Computed values

| formula | space group | case | functional | remark | result |
|---|---|---|---|---|---|
| orthorhombic elemental fluorine (F) | Fmmm, #69 | - | r2SCAN+rVV10 | - | average electron effective mass 1.80 m0 |
| trigonal Ho2CN2O2 | P-3m1, #164 | at a pressure of 5 GPa | HSE | doubtful: the cells may be in different spin or electronic states, so their differences needn't come from the stated change | computed VBM–CBM gap 5.1 eV |